Calculated properties

At the r²SCAN level, an H atom (neighbours Ga at 1.67 Å (which has 4 O), Zn at 1.86 Å (4 O); nearest O at 2.43 and 2.50 Å) at an O vacancy holding one H (charge 0; as H on metal; the missing O was bonded to 2 Ga and 2 Zn; nearest metals Ga at 1.8 Å, Ga at 2.0 Å, Zn at 2.1 Å, Zn at 2.7 Å and Zn at 2.8 Å) in amorphous Ga-Zn oxide (Ga:Zn = 2:1) (remark: a learned potential made the glass; this form is never the stable one in HSE06) shows a net s spin on the atom (in its PAW sphere) of 0.042 electrons.
At the LAK on r²SCAN geometries level, a Ga atom (neighbours O at 1.81, 1.90 and 1.90 Å; nearest metal Ga at 2.93 Å; 2.23 Å from the defect) with the most spin in its sphere at an O vacancy holding one H (charge 0; as H on metal; the missing O was bonded to 1 Ga and 3 Zn; nearest metals Zn at 1.8 Å, Zn at 2.0 Å, Ga at 2.2 Å, Zn at 2.5 Å and Zn at 3.2 Å) in amorphous In-Ga-Zn oxide (In:Ga:Zn = 1:3:6) (remark: a learned potential made the glass; this form is never the stable one in HSE06) shows a net s spin on the atom (in its PAW sphere) of 0.117 electrons, a net p spin on the atom (in its PAW sphere) of 0.095 electrons and a net d spin on the atom (in its PAW sphere) of 0.006 electrons.
At the HSE06 on r²SCAN geometries level, an O atom (neighbours Ga at 1.88 Å (which has 4 O), Ga at 1.92 Å (3 O), Ga at 2.04 Å (5 O); 3.17 Å from the defect) at an O vacancy holding one H (charge 0; as H on metal; the missing O was bonded to 1 Ga and 2 Zn; nearest metals Zn at 1.6 Å, Ga at 1.9 Å, Zn at 1.9 Å, Ga at 3.3 Å and Ga at 3.4 Å) in amorphous Ga-Zn-O with Ga:Zn = 1:1 (remark: a learned potential made the glass; this form is never the stable one in HSE06) shows a net s spin on the atom (in its PAW sphere) of 0.005 electrons and a net p spin on the atom (in its PAW sphere) of 0.050 electrons.
At the LAK on r²SCAN geometries level, a Ga atom (neighbours O at 1.89, 1.89 and 1.91 Å; H at 1.56 Å; nearest metal Ga at 2.78 Å; 1.56 Å from the defect) at an O vacancy holding one H (charge 0; as H on metal; the missing O was bonded to 1 Ga and 2 Zn; nearest metals Ga at 1.7 Å, Zn at 2.8 Å, Zn at 2.8 Å, In at 3.0 Å and In at 3.6 Å) in a-InGaZnO₄ at a low density of 4.75 g/cm³ (remark: a learned potential made the glass; this form is never the stable one in HSE06) shows a net s spin on the atom (in its PAW sphere) of 0.001 electrons, a net p spin on the atom (in its PAW sphere) of 0.003 electrons and a net d spin on the atom (in its PAW sphere) of 0.001 electrons.
At the r²SCAN level, a Ga atom (neighbours O at 1.77, 1.87, 1.88 and 1.89 Å; nearest metal Ga at 2.79 Å; 7.16 Å from the defect) at an O vacancy holding one H (charge 0; as H on metal; the missing O was bonded to 3 Ga; nearest metals Ga at 2.0 Å, Ga at 2.1 Å, Ga at 2.1 Å, Ga at 3.0 Å and Ga at 3.2 Å) in Ga₂O₃ with an amorphous structure (remark: a learned potential made the glass; this form is never the stable one in HSE06) shows a net s spin on the atom (in its PAW sphere) of 0.002 electrons, a net p spin on the atom (in its PAW sphere) of 0.002 electrons and a net d spin on the atom (in its PAW sphere) of 0.001 electrons.
At the LAK on r²SCAN geometries level, an In atom (neighbours O at 2.03, 2.04, 2.04 and 2.08 Å; H at 2.20 Å; nearest metal Zn at 3.08 Å; 2.2 Å from the defect) at interstitial H (charge 0; as H on metal; nearest metals Zn at 1.8 Å, In at 2.2 Å, In at 2.8 Å, In at 3.0 Å and Zn at 3.1 Å) in amorphous In-Zn-O with In:Zn = 5:1 (remark: a learned potential made the glass; the structure isn't a minimum in HSE06; this form is never the stable one in HSE06) shows a net s spin on the atom (in its PAW sphere) of -0.008 electrons, a net p spin on the atom (in its PAW sphere) of -0.010 electrons and a net d spin on the atom (in its PAW sphere) of 0.006 electrons.
At the HSE06 on r²SCAN geometries level, an In atom (neighbours O at 2.08, 2.10, 2.10, 2.20, 2.25 and 2.26 Å; nearest metal Ga at 2.99 Å; 6.74 Å from the defect) at an O vacancy holding one H (charge 0; as H on metal; the missing O was bonded to 1 In, 2 Ga and 1 Zn; nearest metals Ga at 1.8 Å, Ga at 2.2 Å, In at 2.4 Å, Zn at 2.9 Å and Ga at 3.6 Å) in amorphous In-Ga-Zn-O (In:Ga:Zn = 2:3:1) (remark: a learned potential made the glass; it may ionize in a larger cell; this form is never the stable one in HSE06) shows a net s spin on the atom (in its PAW sphere) of 0.006 electrons, a net p spin on the atom (in its PAW sphere) of 0.002 electrons and a net d spin on the atom (in its PAW sphere) of 0.001 electrons.
According to LAK on r²SCAN geometries, an O atom (neighbours Ga at 1.83 Å (which has 3 O), Ga at 1.85 Å (4 O), Ga at 2.19 Å (4 O); 1.78 Å from the defect) at an O vacancy holding one H (charge 0; as H on metal; the missing O was bonded to 3 Ga; nearest metals Ga at 1.6 Å, Ga at 2.2 Å, Ga at 2.6 Å, Ga at 2.8 Å and Ga at 3.1 Å) in amorphous In-Ga-O with In:Ga = 1:2 (remark: a learned potential made the glass; this form is never the stable one in HSE06) has a net s spin on the atom (in its PAW sphere) of 0.006 electrons and a net p spin on the atom (in its PAW sphere) of 0.085 electrons.
At the r²SCAN level, an In atom (neighbours O at 2.09, 2.09, 2.10, 2.16 and 2.21 Å; nearest metal Zn at 3.09 Å; 4.26 Å from the defect) at an O vacancy with one H 3.0 Å away (charge 0; as H on metal; the missing O was bonded to 2 In, 1 Ga and 1 Zn; the metals nearest to the vacant site are In at 2.0 Å, In at 2.1 Å, In at 2.5 Å, Zn at 2.6 Å and Ga at 3.2 Å) in amorphous In-Ga-Zn-O (In:Ga:Zn = 3:1:1) (remark: a learned potential made the glass; this form is never the stable one in HSE06) shows a net s spin on the atom (in its PAW sphere) of 0.001 electrons, a net p spin on the atom (in its PAW sphere) of 0.001 electrons and a net d spin on the atom (in its PAW sphere) of 0.001 electrons.
At the r²SCAN level, a Ga atom (neighbours O at 1.80, 1.83, 1.88 and 1.93 Å; nearest metal Zn at 2.85 Å; 6.35 Å from the defect) at an O vacancy holding one H (charge 0; as H on metal; the missing O was bonded to 1 Ga and 3 Zn; nearest metals Ga at 1.7 Å, Zn at 2.0 Å, Zn at 2.8 Å, Zn at 3.1 Å and Ga at 3.5 Å) in amorphous Ga-Zn-O with Ga:Zn = 1:2 (remark: a learned potential made the glass; the structure isn't a minimum in HSE06; it may ionize in a larger cell; this form is never the stable one in HSE06) shows a net s spin on the atom (in its PAW sphere) of 0.004 electrons, a net p spin on the atom (in its PAW sphere) of 0.000 electrons and a net d spin on the atom (in its PAW sphere) of 0.001 electrons.
According to HSE06 on r²SCAN geometries, an H atom (neighbours Ga at 1.72 Å (which has 2 O), In at 2.07 Å (5 O), In at 2.34 Å (5 O); nearest O at 2.58 and 2.86 Å) at an O vacancy holding one H (charge 0; as H on metal; the missing O was bonded to 3 In; nearest metals Ga at 2.0 Å, In at 2.3 Å, In at 2.3 Å, In at 2.6 Å and In at 3.7 Å) in amorphous In-Ga-Zn-O (In:Ga:Zn = 4:1:1) (remark: a learned potential made the glass; the structure isn't a minimum in HSE06; it may ionize in a larger cell; this form is never the stable one in HSE06) has a net s spin on the atom (in its PAW sphere) of 0.023 electrons.
According to HSE06 on r²SCAN geometries, an O atom (neighbours Zn at 2.05 Å (which has 4 O), Zn at 2.10 Å (4 O), In at 2.13 Å (3 O), In at 2.16 Å (5 O); 3.5 Å from the defect) at an O vacancy holding one H (charge 0; as H on metal; the missing O was bonded to 3 In and 1 Zn; nearest metals In at 1.9 Å, In at 2.4 Å, Zn at 2.5 Å, In at 2.6 Å and Zn at 3.6 Å) in amorphous In-Ga-Zn-O (In:Ga:Zn = 4:2:3) (remark: a learned potential made the glass; it may ionize in a larger cell; this form is never the stable one in HSE06) has a net s spin on the atom (in its PAW sphere) of 0.007 electrons and a net p spin on the atom (in its PAW sphere) of 0.055 electrons.